Calculated properties

Q: What does GGA-PBEsol give for Hf incorporated on the Ti sublattice (HfTi) in B27 titanium monosilicide (doped with 6.25% hafnium)?
A: The lattice constant a is 6.487 Å, the b-axis length is 3.628 Å, the c-axis length is 4.984 Å, the average bond length at the dopant site (7 nearest neighbors) is 2.661 Å and the change in average atomic volume is 1.077 %.

Q: What does GGA-PBE give for RbAu (space group Pm-3m)?
A: The lattice constant a is 4.198 Å, the density ρ is 6.340 g/cm³, the mean nearest-neighbour distance is 3.635 Å and the minimum interatomic distance is 3.635 Å.
In the lab, it shows a = 4.105 Å (CsCl type) and a density of 6.78 g/cm³ (CsCl type).